Simulation summary

isolated slab with 2 metal-atom layers built from bulk ferroelectric Pca21 HfO<sub>2</sub> in the (001) orientation, polar axis c, with 1 × (F⁻ added on the positive face and O replaced by F on the negative face) per 26 Å² cell, faces named by its polarization as cut / one-shot HSE06 on r2SCAN+rVV10 orbitals and geometries (remark: not checked against measurements) / energy of the crystal that it was cut from relative to the bulk monoclinic (P21/c) phase 71.9 meV per cation
amorphous SiO2 with 4.1 Si-CH3 per nm², aniline adsorbed, 1.45 nm² cell / transition-state theory on rev-vdW-DF2//r2SCAN+rVV10 (remark: not checked against measurements; one patch of a glass that a learned potential made; the slab may have a lower form) / Arrhenius activation energy of molecular desorption (250 °C) 0.64 eV / log10 of the rate constant of molecular desorption in s⁻¹ (150 °C) 9.2 / log10 of the rate constant of molecular desorption in s⁻¹ (250 °C) 10.7 / log10 of the rate constant of molecular desorption in s⁻¹ (350 °C) 11.7 / log10 of the rate constant of molecular desorption in s⁻¹ (450 °C) 12.3
EI fragmentation SiH(NCO) + e⁻ → [NCO]⁺ + SiH + 2e⁻ (gas phase) / B2GP-PLYP-D3(BJ)//ωB97X-D3(BJ) (remark: not checked against measurements) / thermochemical threshold energy at 0 K 16.50 eV
Si(100)-(2×1), with one Cl on each dimer atom, etch step (*Si)SiCl3 → *SiCl + SiCl2(g) (SiCl2 leaving; once the site has reacted with 2 Cl2), 1.18 nm² cell / rev-vdW-DF2//r2SCAN+rVV10 (remark: r2SCAN+rVV10 missed its lab check on desorption; includes the strain of a crowded layer) / reaction energy (to the separated products) 0.55 eV / desorption energy of the gaseous product 0.14 eV
gas-phase dissociative ionization e⁻ + BiPh3 → BiPh2 + Ph⁺ + 2 e⁻ / ωB97M-V//ωB97X-D3(BJ) (remark: not checked against measurements) / thermochemical threshold energy at 0 K 10.77 eV
amorphous InGaZnO<sub>4</sub> quenched at 270 K/ps, Ga atom (bonded to 4 O; 3.67 Å from the defect) at an O vacancy (charge 0; the missing O was bonded to 3 In and 1 Ga; nearest metals In at 1.5 Å, In at 2.1 Å, In at 2.4 Å, Ga at 2.8 Å and In at 3.7 Å) / LAK on r2SCAN geometries (remark: such values missed their lab check; a learned potential made the glass) / quadrupole coupling C_Q of ⁷¹Ga -10.1 MHz
O vacancy near the a-HfO<sub>2</sub>/monolayer-WSe<sub>2</sub> interface, 3.5 Å into the amorphous HfO2 from interface 2, at a site bonded to 4 Hf / TASK (remark: one site in one model; one charge is only metastable; not converged with the cell's size; a lower structure may be missing; the same calculation in HSE06 missed its lab check) / transition level above valence band of monolayer WSe2 (+2/+1) 2.32 eV
alpha-Al<sub>2</sub>O<sub>3</sub>, Si<sub>Al</sub>-Si<sub>Al</sub> associate, charge -2, atom: Si with 3 O at 1.89 Å, 1 Si at 2.17 Å and 1 Al at 2.45 Å, part of the defect / PBEsol ΔSCF on r2SCAN geometries (remark: such values missed their lab check; the frozen core may make Si's shifts 10 to 20% too large) / core-level Si 2p binding-energy shift (relative to Si on Al's site at charge +1) -4.93 eV
CH<sub>2</sub>/RhAl(110) with mixed Al/Rh termination / rev-vdW-DF2 (remark: this method missed its lab check) / formation energy (against CH4(g) and H2(g)) 1.28 eV
gaseous MoFCl4, name: tetrachlorofluoromolybdenum / binary-encounter-Bethe (BEB) theory on Hartree-Fock orbitals with an ωB97M-V threshold (remark: not checked against measurements; its ionization threshold is unsure; Hartree-Fock's electronic state may differ from DFT's) / total electron-impact ionization cross section at 10 eV 0.0248 Å² / total electron-impact ionization cross section at 12 eV 0.318 Å² / total electron-impact ionization cross section at 15 eV 1.56 Å² / total electron-impact ionization cross section at 20 eV 5.20 Å² / total electron-impact ionization cross section at 30 eV 10.6 Å² / total electron-impact ionization cross section at 50 eV 15.1 Å²
rutile polymorph of TiO<sub>2</sub>, (101) film at +3% biaxial strain, space group P1, the ideal rutile cell's axes / DFT-LDA (remark: the same calculation in r2SCAN+rVV10 missed its lab check; r2SCAN+rVV10 missed a lab check of how strain shifts anatase's soft mode; undoped rutile TiO2 comes out much too soft) / soft-mode frequency along a 82 cm-1 / soft-mode frequency along b 85 cm-1 / soft-mode frequency along c 82 cm-1 / soft-mode share of the ionic permittivity along a 0.63 / soft-mode share of the ionic permittivity along b 0.28 / soft-mode share of the ionic permittivity along c 0.79
Si(001) 2×1 surface, H-terminated away from the reaction site, with one Sn atom in the nearest top-layer site of the same kind not bonded to the reaction site, reaction Ge2H6(g) → GeH3* + GeH3* (dissociative adsorption) at the two atoms of one dimer (bare Si and bare Si), 2.36 nm² cell / HSE06-D3(BJ)//r2SCAN+rVV10 (remark: not checked against measurements) / adsorption energy before reaction (negative if bound) -0.72 eV / reaction energy (from the separated reactants to the product) -2.89 eV
perovskite CaTiO3 with 1 Ti vacancy and 2 O vacancies in 8 formula units, lowest arrangement found, stress-free, space group P1, pseudocubic axes a ≤ b ≤ c / DFT (PBEsol) (remark: not checked against measurements) / lattice constant a 3.784 Å / lattice constant b 3.797 Å / lattice constant c 3.839 Å / volume per formula unit 55.16 Å³ / mean bond angle at the anions that join octahedra 153.9 degrees / largest deviation of a cell angle from 90° 0.2 degrees
free pair of neutral indium and hafnium atoms, lowest electronic state found, relative to the separate atoms / scalar-relativistic CCSD(T) (remark: not checked against measurements; lacks spin-orbit coupling, which matters here) / interaction energy (2 Å apart) 4.028 eV / interaction energy (2.4 Å apart) -0.563 eV / interaction energy (2.6 Å apart) -1.265 eV
CHOH(ads) → HCO(ads) + H(ads) on Si-terminated PtSi(011) (axes b < a < c) / harmonic transition-state theory on r2SCAN+rVV10//rev-vdW-DF2 (remark: the same calculation in rev-vdW-DF2 missed its lab check on barriers) / log10 of the forward rate constant in s⁻¹ (200 °C) 9.3 / log10 of the forward rate constant in s⁻¹ (300 °C) 9.9 / log10 of the forward rate constant in s⁻¹ (400 °C) 10.3 / log10 of the backward rate constant in s⁻¹ (300 °C, per site at unit coverages) 2.0
Si<sub>2</sub>H<sub>6</sub> on free-standing graphene, coverage 0.77 per nm², intact / r2SCAN+rVV10 / shortest nonbonded distance from adsorbate Si to surface C 3.59 Å / largest change in Si-Si bond length on adsorption 0.018 Å / largest change in Si-H bond length on adsorption 0.001 Å
surface reaction SiHBr_ads → SiH_ads + Br_ads on single-crystal Mo(321) / rev-vdW-DF2 (remark: not checked against measurements) / reaction energy (each species adsorbed separately) -1.20 eV
the aqueous half-reaction [Mn(OH)(H2O)5]²⁺ + e⁻ ⇌ [Mn(OH)(H2O)5]⁺ / PBE0-D3(BJ)/SMD//B3LYP-D4 with 12 explicit outer waters (remark: the method's mean absolute error on like measurements is 0.19 V; a structure keeps a stray imaginary mode) / standard reduction potential vs SHE 0.99 V
hydrogen loss from adsorbed CH<sub>3</sub>CH<sub>2</sub>CH<sub>2</sub>CH (CH<sub>3</sub>CH<sub>2</sub>CH<sub>2</sub>CH* → CH<sub>3</sub>CH<sub>2</sub>CH<sub>2</sub>C* + H*) on the Ni/Si-terminated NiSi(010) slab with bulk axes b < a < c / RPBE//rev-vdW-DF2 / activation barrier from the adsorbed reactant 0.86 eV
clean silicon (001) surface with a 2×1 reconstruction, reaction H2O(g) → OH* + H* (dissociative adsorption; OH goes to the Si atom and H to the Ge atom) at neighbouring atoms of two dimers in one row (bare Si and bare Ge), 2.36 nm² cell / r2SCAN+rVV10 / zero-point correction to the transition-state energy (relative to the separated reactants) -0.05 eV
*Mo(NH<sub>2</sub>)F → *Mo(HF)(NH) on β-Mo<sub>2</sub>N(001) (Mo/N termination) / RPBE//rev-vdW-DF2 (remark: this method puts whole depositions too far uphill) / reaction energy (each species adsorbed separately) 2.08 eV
SiH(NMe2)3 adsorbed on bare Ti(0001), coverage 0.84 per nm², intact / rev-vdW-DF2 (remark: the same calculation in r2SCAN+rVV10 missed its lab check; the program warned about an electronic state; at best metastable, as a reacted form is lower in r2SCAN+rVV10) / adsorption energy (negative if bound) -1.50 eV
pristine TiN(100), reaction Mo(NtBu)2(NMe2)2 → Mo(NtBu)2(NMe2)* + NMe2* (Mo(NtBu)2(NMe2)2 = bis(tert-butylimido)bis(dimethylamido)molybdenum) at a full inhibitor layer of trimethoxy(propyl)silane (bound by Si(nPr)(OMe)3 → SiC5H13O2* + CH3O*; 1.7 per nm²), less one molecule per cell,, 1.78 nm² cell / rev-vdW-DF2//r2SCAN+rVV10 (remark: not checked against measurements) / reaction energy (from the separated reactants to the adsorbed products) -0.99 eV
AlNi (space group Pm-3m, no. 221), free-standing (100) slab, 1.29 nm thick,, 9 atomic layers, both faces Al-terminated, with 6.1 F atoms/nm² adsorbed in an ordered layer on the top face, 300 K, current along [011] / PBEsol on rescaled r2SCAN geometries (remark: not checked against measurements) / ballistic conductance per width 16.2 G₀/nm / ballistic conductance per cross-sectional area 0.974 ×10¹⁵ S/m² / ratio to the bulk's ballistic conductance per area 0.944 / ratio to the bulk's conductivity (at the same constant relaxation time) 0.853 / ratio to the clean film's ballistic conductance (along the same crystal direction) 1.00